Calculated properties

## MnFeCo2 [P4/mmm]
r2SCAN+rVV10 results
remark: doubtful: it includes the strain energy of another functional's geometry
formation energy: -0.2 eV/atom

## BiSbS$_{3}$ [C2/m], 2D form, 2 layers thick
HSE06+D3 results
theoretical smallest valence-to-conduction band gap at the same k-point: 1.817 eV

## Sc$_{6}$Ge$_{2}$PS$_{3}$ [P$\bar{1}$], I-on-S substitution (site 2 of 2), 1 of 9 replaced
HISS results
N(E) within ~0.4 eV of E$_{F}$: 0.203 states/eV per atom

## Nb6VAl [Pm-3]
r2SCAN+rVV10 results
N(E) within ~0.4 eV of E$_{F}$: 1.004 states/eV per atom

## YLuSi$_{2}$ [Pm]
DFT-HSE06 results
bulk modulus B: 97 GPa

## Mg$_{4}$RhAg$_{3}$ [P4/mmm]
DFT-HSE06 results
cell volume per atom: 17 A^3/atom

## ordered Hf$_{1.5}$Zr$_{0.5}$CN(010) surface [C2/m], 8.1 Å slab
DFT-r2SCAN results
theoretical energy band gap: 0.0 eV

## Ti$_{3}$InN [C2/m], Pb-on-In substitution, 1 of 6 replaced
DFT-r2SCAN results
unit-cell parameter a: 9.907 angstrom
b: 4.123 angstrom
lattice parameter c: 8.194 angstrom
⟨d$_{NN}$⟩ (dopant site, 14-fold coordination): 3.097 angstrom
atomic volume change ΔΩ/Ω$_{0}$: 0.608 %